C$_2$H$_6$(ads) → C$_2$H$_5$(ads) + H(ads) on Si-terminated RhSi(011) (MnP type, axes b < a < c) by harmonic transition-state theory on r2SCAN+rVV10//rev-vdW-DF2 (remark: the same calculation in rev-vdW-DF2 missed its lab check on barriers) -> log10 of the forward rate constant in s⁻¹ at 200 °C 1.1, log10 of the forward rate constant in s⁻¹ at 300 °C 2.9, log10 of the forward rate constant in s⁻¹ at 400 °C 4.1, log10 k$_b$ (s⁻¹ per site, unit coverages) at 300 °C 0.3, log10 of the reaction probability per incident gas molecule at 300 °C -8.7
α-cristobalite SiO$_2$(101) with 4.9 Q³ silanols/nm², O atom (in C5MoO5; bonded to C; accepting an H bond from O; one of 4 alike) of the adsorbed product of the step Mo(CO)6 → Mo(CO)5* + CO, at a coverage of 0.61/nm² by r2SCAN ΔSCF on r2SCAN+rVV10 geometries (remark: not checked against measurements; the product may have lower forms) -> core-level O 1s binding-energy shift (relative to O bonded to C in gaseous hexacarbonylmolybdenum) -1.04 eV, initial-state part of the O 1s shift (relative to O bonded to C in gaseous hexacarbonylmolybdenum) -0.38 eV, final-state (screening) part of the O 1s shift (relative to O bonded to C in gaseous hexacarbonylmolybdenum) -0.66 eV
alpha-GeTe [R3m], Sn on Ge's site, with the pure elements as reservoirs by HSE (remark: not checked against measurements) -> defect formation energy with E$_F$ halfway between the VBM and CBM -0.26 eV, equilibrium charge state for a mid-gap Fermi level 0.00 e, defect formation energy of the 0 charge state for E$_F$ at the valence band edge -0.26 eV
zinc blende Al$_{0.67}$Sc$_{0.33}$N doped with 12.5% Lu on the cation sites, stress-free, Al$_{26}$Sc$_{16}$Lu$_6$N$_{48}$ SQS supercell, one configuration by r2SCAN+rVV10 -> effective CN of Al 4.0, average bond distance of Al to its bonded neighbors 1.921 Å, effective CN of Sc 4.0, average bond distance of Sc to its bonded neighbors 2.083 Å, effective CN of Lu 4.0, average bond distance of Lu to its bonded neighbors 2.157 Å